First-principles data

Task: estimate the transition-state theory on r2SCAN+rVV10 (no better than guessing on published processes) result for the initial uptake of tetrakis(dimethylamido)zirconium after the inhibitor (dimethylamino)trimethylsilane (100 Pa; a layer with a one-molecule gap in each cell wherever it stays) on clean Cu(111) vs. amorphous SiO$_{2}$ with 4.1 OH/nm² (precursor supplied at 10 Pa) (remark: this method missed its lab check on sticking probabilities; first steps on ideal surfaces, not a film's selectivity; one patch of a glass that a learned potential made; the slab has a lower form; this approach missed its lab check on selectivity; uptake on Cu(111) may be too high; uptake on SiO2 is rough).
Answer: log10 of the uptake rate on Cu(111) over that on SiO2 (150 °C) 3.8 and log10 of the uptake rate on Cu(111) over that on SiO2 (250 °C) 4.8